First-principles data

Na-Hg-Pb compound Na2HgPb (Cmcm), r2SCAN-relaxed structure, c < b < a by r2SCAN + SOC => areal ballistic conductance for transport normal to the (001) plane 0.111 ×10¹⁵ S/m², areal ballistic conductance for transport normal to the (100) plane 0.0373 ×10¹⁵ S/m², areal ballistic conductance for transport normal to the (010) plane 0.104 ×10¹⁵ S/m², areal ballistic conductance for transport normal to the (110) plane 0.0852 ×10¹⁵ S/m², areal ballistic conductance for transport normal to the (101) plane 0.0964 ×10¹⁵ S/m², areal ballistic conductance for transport normal to the (011) plane 0.102 ×10¹⁵ S/m²
tungsten phosphide (WP2) (Cmc21), DFT-r2SCAN optimised structure, a0 < c0 < b0 by LAK => areal ballistic conductance for transport normal to the (111) plane 0.186 ×10¹⁵ S/m²
zirconium antimonide (Zr5Sb4) (P63/mcm), geometry optimized at the r²SCAN level by DFT-PBEsol => areal ballistic conductance for transport normal to the (0001) plane 0.487 ×10¹⁵ S/m², areal ballistic conductance for transport normal to the (10-10) plane 0.303 ×10¹⁵ S/m², areal ballistic conductance for transport normal to the (11-20) plane 0.307 ×10¹⁵ S/m², areal ballistic conductance for transport normal to the (10-11) plane 0.442 ×10¹⁵ S/m²
niobium ruthenium boride (Nb3Ru5B2) (P4/mbm), geometry optimized at the r²SCAN level by LAK => areal ballistic conductance for transport normal to the (001) plane 0.375 ×10¹⁵ S/m², areal ballistic conductance for transport normal to the (100) plane 0.0937 ×10¹⁵ S/m², areal ballistic conductance for transport normal to the (110) plane 0.0950 ×10¹⁵ S/m², areal ballistic conductance for transport normal to the (101) plane 0.362 ×10¹⁵ S/m², areal ballistic conductance for transport normal to the (111) plane 0.350 ×10¹⁵ S/m²
Mo-Pt compound MoPt2 (Immm), crystal structure from r²SCAN, cell edges a, b, c in order of increasing length by DFT-HSE06 (remark: the lattice has imaginary phonons at 295 K in one or more functionals) => areal ballistic conductance for transport normal to the (001) plane 0.570 ×10¹⁵ S/m², areal ballistic conductance for transport normal to the (100) plane 1.20 ×10¹⁵ S/m², areal ballistic conductance for transport normal to the (010) plane 0.760 ×10¹⁵ S/m², areal ballistic conductance for transport normal to the (110) plane 1.07 ×10¹⁵ S/m², areal ballistic conductance for transport normal to the (101) plane 1.16 ×10¹⁵ S/m², areal ballistic conductance for transport normal to the (011) plane 0.722 ×10¹⁵ S/m²
molybdenum platinum silicide (MoPt2Si3) (Pmc21), DFT-r2SCAN optimised structure, a0 < c0 < b0 by LAK => areal ballistic conductance for transport normal to the (111) plane 0.342 ×10¹⁵ S/m²
Ni2ScAl (Fm-3m), r2SCAN structure by LAK => areal ballistic conductance for transport normal to the (001) plane 0.693 ×10¹⁵ S/m², areal ballistic conductance for transport normal to the (110) plane 0.829 ×10¹⁵ S/m², areal ballistic conductance for transport normal to the (111) plane 0.916 ×10¹⁵ S/m²
Sr-Au compound SrAu5 (P6/mmm) by DFT-HSE06 (remark: not checked against measurements) => areal ballistic conductance for transport normal to the (0001) plane 0.698 ×10¹⁵ S/m², areal ballistic conductance for transport normal to the (10-10) plane 0.471 ×10¹⁵ S/m², areal ballistic conductance for transport normal to the (11-20) plane 0.486 ×10¹⁵ S/m², areal ballistic conductance for transport normal to the (10-11) plane 0.642 ×10¹⁵ S/m², ballistic conductance per area, mean over all planes 0.573 ×10¹⁵ S/m²
Y-Ni-Ga compound YNiGa2 (Cmcm), DFT-r2SCAN optimised structure, a0 < c0 < b0 by DFT-PBEsol => areal ballistic conductance for transport normal to the (001) plane 0.307 ×10¹⁵ S/m², areal ballistic conductance for transport normal to the (100) plane 0.539 ×10¹⁵ S/m², areal ballistic conductance for transport normal to the (010) plane 0.340 ×10¹⁵ S/m², areal ballistic conductance for transport normal to the (110) plane 0.524 ×10¹⁵ S/m², areal ballistic conductance for transport normal to the (101) plane 0.498 ×10¹⁵ S/m², areal ballistic conductance for transport normal to the (011) plane 0.361 ×10¹⁵ S/m²
Y-Zn compound YZn3 (Pnma), r²SCAN meta-GGA geometry, axes labelled c, a, b from longest to shortest by LAK => areal ballistic conductance for transport normal to the (111) plane 0.463 ×10¹⁵ S/m²
platinum thallium arsenide (Pt5TlAs) (P4/mmm), geometry optimized at the r²SCAN level by DFT-HSE06 => areal ballistic conductance for transport normal to the (001) plane 0.194 ×10¹⁵ S/m², areal ballistic conductance for transport normal to the (100) plane 0.143 ×10¹⁵ S/m², areal ballistic conductance for transport normal to the (110) plane 0.148 ×10¹⁵ S/m², areal ballistic conductance for transport normal to the (101) plane 0.157 ×10¹⁵ S/m², areal ballistic conductance for transport normal to the (111) plane 0.154 ×10¹⁵ S/m²
Zr-Ir compound Zr5Ir3 (P63/mcm), geometry optimized at the r²SCAN level by DFT-HSE06 => areal ballistic conductance for transport normal to the (0001) plane 0.506 ×10¹⁵ S/m², areal ballistic conductance for transport normal to the (10-10) plane 0.294 ×10¹⁵ S/m², areal ballistic conductance for transport normal to the (11-20) plane 0.294 ×10¹⁵ S/m², areal ballistic conductance for transport normal to the (10-11) plane 0.460 ×10¹⁵ S/m²